Q: What does r2SCAN+rVV10 give for monoclinic VSTe (space group P2/m, monoclinic)?
A: The electronic density of states near the Fermi level (within about 0.2 eV) is 0.405 states/eV per atom, the spin polarization near the Fermi level is 77.89 %, the G_VRH is 17.39 GPa, the Hill-averaged Young's modulus is 44.25 GPa, the largest single-site spin moment (m_max) is 1.429 μB and the Poisson's ratio (Hill) is 0.273.

Q: What does GAM give for Nb2Co2In (space group P4/mbm)?
A: The electronic density of states near the Fermi level (within about 0.2 eV) is 0.782 states/eV per atom.